DFT results

tetragonal Ru2Ge3, temperature: 1600; PET-MAD corrected by r2SCAN, by heating in classical dynamics; temperature of the first symmetry change of the time-averaged structure in molecular dynamics with a DFT-corrected potential 750 K
Pt2Ge3 in Pnma, temperature: 1200; PET-MAD corrected by r2SCAN, by heating in classical dynamics; temperature of the first symmetry change of the time-averaged structure in molecular dynamics with a DFT-corrected potential 112 K